Calculated properties

A neutral Zn vacancy (site 1 of 3) in CdZn3Se4 (R3m) (32-atom cell) was studied in r²SCAN (remark: doubtful: the moment doesn't fit the electron count, so bands are partly filled on this k-mesh), where its net μ$_{spin}$ per cell equals 1.535 μ_B and its maximum spin magnetic moment on a single atom equals 0.195 μ_B.